At the RPBE on rescaled r2SCAN geometries level, (0001) cleavage through a layer of substitutional Nb on Ru sites in ruthenium in P6₃/mmc, no. 194 (Γ_Nb = 3.95 nm⁻² (1 per 4 primitive 2D cells), cell charge q = 0, cleaved between atomic planes spaced by 2.13 Å) (remark: the same calculation in r2SCAN missed its lab check) shows a relaxed ΔW_sep per Nb atom (bulk-to-surface E_seg, negative if embrittling) of -0.13 eV and a relative shift of the relaxed separation work from the pure-crystal value of -1.6 %.

According to PBEsol on rescaled r2SCAN geometries, (100) cleavage through a layer of substitutional Nb on Mo sites in molybdenum in Im3̄m, no. 229 (Γ_Nb = 2.52 nm⁻² (1 per 4 primitive 2D cells), cell charge q = 0, cleaved between atomic planes spaced by 1.58 Å) (remark: the same calculation in r2SCAN missed its lab check; may be of another magnetic state) has a relaxed ΔW_sep per Nb atom (bulk-to-surface E_seg, negative if embrittling) of -0.12 eV and a relative shift of the relaxed separation work from the pure-crystal value of -0.7 %.